[r²SCAN] TaNb3Sb4 (space group Cm, No. 8) (remark: doubtful: it includes the strain energy of another functional's geometry): E − E(Pmm2 ordering) = -0.052 meV/atom